Simulation summary

Task: estimate the r2SCAN result for Hf2Ta3Si4 [P21/c].
Answer: V/N 16.2 Å³/atom

Q: What does PBEsol give for InGaTe3 [P21/c]?
A: The V/N is 32.9 Å³/atom.

Q: What does PBEsol give for the ScRu2CoGa4(11-20) surface [R-3m] (film 6.4 angstroms in thickness)?
A: The electron work function is 4.44 eV.

Task: estimate the PBEsol result for the PdAg5(1 0 0) surface [Cmmm] (film 4.0 angstroms in thickness).
Answer: electron work function 4.68 eV

Q: What does r2SCAN give for Y2TaBiO8 [I-4m2]?
A: The calculated band gap Eg is 2.21 eV.

Task: estimate the OFR2 result for Sn substituting for Se in zinc-blende HgSe [F-43m] (6.25% Sn) (remark: doubtful: the moment doesn't fit the electron count, so bands are partly filled on this k-mesh).
Answer: calculated E_gap (HOMO-LUMO) 0.000 eV

Task: estimate the rev-vdW-DF2 result for the copper molybdate(1 1 0) surface [Cmcm] (film 9.6 angstroms in thickness).
Answer: net magnetization 0.15 μB per atom

Task: estimate the HSE06 result for the neutral Hf self-interstitial in BaHfAs2 [P63/mmc] (32-atom simulation cell).
Answer: N(E) within ~0.4 eV of EF 0.235 states/eV per atom

Q: What does MS-B86bl give for a neutral Ag-on-Au antisite defect (8-fold site) in Sr3Au9Ag2 [C2/m] (relative to the pure elements, supercell of 28 atoms) (remark: doubtful: it includes the strain energy of another functional's geometry)?
A: The formation energy E_f is 0.32 eV.

Task: estimate the HISS result for the AgCu4Al2(1 0 0) surface [I4/mmm] (film 4.5 angstroms in thickness) (remark: doubtful: it includes the strain energy of another functional's geometry).
Answer: surface energy 1.47 J m-2

Task: estimate the r2SCAN result for WTa6 [C2/m].
Answer: N(E) within ~0.4 eV of EF 1.110 states/eV per atom

Q: What does r2SCAN+SOC give for substitutional Bi on the Sn site in Ti3Sn [Pm-3m] (substituted fraction x = 1/8)?
A: The N(E) within ~0.4 eV of EF is 1.345 states/eV per atom.

Q: What does r2SCAN give for the (001) surface of CaAg4P2 [P42/mnm] (8.2 Å film)?
A: The mean nearest-neighbour (NN) spacing is 2.563 Å, the slab thickness d between the centres of the outermost atoms is 6.457 Å and the minimum nearest-neighbour distance is 2.439 Å.

Q: What does MS0 give for the (100) surface of LaRh2B2N [I4/mmm] (9.7 Å film)?
A: The electron work function is 3.78 eV.

Task: estimate the HSE06 result for the Mg6PtAg2(10-11) surface [P-3m1] (film 11.0 angstroms in thickness) (remark: doubtful: it includes the strain energy of another functional's geometry).
Answer: surface energy 0.86 J m-2

Q: What does PBEsol give for the MgAu2Sn(1 1 0) surface [Fm-3m] (film 9.5 angstroms in thickness)?
A: The surface energy is 0.64 J m-2.

Task: estimate the HSE06 result for substitutional B on the Be site (site 1 of 2) in MgBe2Te3 [Cc] (substituted fraction x = 1/12).
Answer: calculated largest energy gap near the Fermi level 1.956 eV, calculated E_gap (HOMO-LUMO) 0.333 eV, net spin magnetisation per cell 1 Bohr magnetons and largest single-site spin moment (m_max) 0.277 Bohr magnetons

Q: What does HISS give for a neutral Ru-on-Al antisite in TiNb2Ru4Al [R-3m] (32-atom cell)?
A: The N(E) within ~0.4 eV of EF is 0.204 states/eV per atom.

Q: What does r2SCAN give for a neutral Cu monovacancy in CuGaCl2I2 [P1] (36-atom simulation cell) (remark: doubtful)?
A: The net spin magnetisation per cell is 1 Bohr magnetons.

Q: What does HSE06 give for the Ti3Pt3Ge2Si(1 0 0) surface [Imm2] (film 6.2 angstroms in thickness) (remark: doubtful: it includes the strain energy of another functional's geometry)?
A: The surface energy is 2.27 J m-2.

Task: estimate the HSE06 result for substitutional Bi on the Y site in CsYZnTe3 [Cmcm] (substituted fraction x = 1/6).
Answer: calculated largest energy gap near the Fermi level 2.213 eV and calculated E_gap (HOMO-LUMO) 2.213 eV

Q: What does r2SCAN-L give for a neutral Ti-on-Ru antisite defect (site 2 of 3) in Ti3Ta2NbRu6 [I4mm] (24-atom simulation cell)?
A: The N(E) within ~0.4 eV of EF is 0.703 states/eV per atom.

Q: What does MACE-MPA-0 (machine-learned potential) give for substitutional Au on the Cd site (site 2 of 3) in ScCd3InO6 [R3m] (substituted fraction x = 1/12)?
A: The substitutional energy is 3.19 eV.

Q: What does PBEsol give for the Pd3CuGa2(0 1 0) surface [Ibam] (film 19.7 angstroms in thickness)?
A: The electron work function is 4.86 eV.